[HSE06 on r2SCAN geometries] amorphous InGaZnO4 with a low mass density of 4.75 g cm⁻³, O atom (bonded to 1 In, 1 Ga and 1 Zn at 1.83 to 2.09 Å), quenched structure 2, no defects (remark: such values missed their lab check; a learned potential made the glass): ¹⁷O QCC (C_Q) = 5.09 MHz